First-principles data

Crystal; Space group; System; Method; Remark; Result
hexagonal gallium mononitride (GaN); P6_3mc; cleavage along a (10-10) plane doped with B at Ga sites, B4 structure, planar density of boron atoms 1.51/nm², equivalent to 1 in 4 primitive cells of the plane, zero net cell charge, atomic layers 1.84 Å apart at the cleavage plane, each half ending in Ga and N; PBEsol on rescaled r²SCAN geometries; not checked against measurements; "E_seg per B atom (bulk → relaxed cleavage surface, negative values weaken cohesion) -1.59 eV; relative change in relaxed W_sep vs. the pure crystal -10.8 %; relaxed W_sep (total for the two surfaces) 3.16 J m⁻²"
β-gallium sesquioxide; -; substitutional Gd impurity at the Ga site, octahedral Ga position, charge q = 0, defect density 1e20 cm⁻³, BTE-RTA at 300 K; HSE06 (partly with r²SCAN force constants) + T-matrix and Boltzmann transport; the same calculation in r2SCAN missed its lab check; "upper cutoff frequency for 50% of the cumulative phonon thermal conductivity 2.1 THz; phonon mean-free-path threshold below which 50% of heat conduction occurs 45 nm"
hydroxylated α-cristobalite SiO2(101) (single silanols, 4.9 OH/nm²); -; "band of the O-H stretch of weakly hydrogen-bonded OH bonded to Si (the lower in wavenumber of 2 such; 4 modes per cell), 1.6 nm² surface cell"; HSE06-D3(BJ); -; bond length averaged over the stretching bonds 0.964 Å
short-circuited Mo(110)/Pca2_1-Hf0.5Zr0.5O2(001)/Mo(110) heterostructure; -; 8 cation monolayers, chemically ordered alloy, epitaxially strained bcc Mo, ideal abrupt monodomain, nonpolar reference cubic fluorite, Nb substituted for the electrode metal in the plane next to the film at the top interface, P pointing toward the bottom, away from the top interface; r²SCAN+rVV10; the same calculation in HSE06 missed its lab check; "electron barrier height for polarization directed away from the interface 1.05 eV; Schottky barrier for electrons ΦBn (P toward the contact) 1.62 eV; hole Schottky barrier height with polarization pointing away from the interface 3.56 eV; p-type Schottky barrier with polarisation pointing towards the interface 2.99 eV"